{"formula": "O2SeSr3", "sg": "P-3m1", "case": "on the lattice of Sr3O2S", "xc": "HSE06@PBE", "calculated energy band gap [eV]": 2.55}
{"formula": "Co3Ni3Pt2", "sg": "P4mm", "case": "on the lattice of Fe2Co3Ni3", "xc": "DFT (PBEsol)", "calculated energy band gap [eV]": 0.00}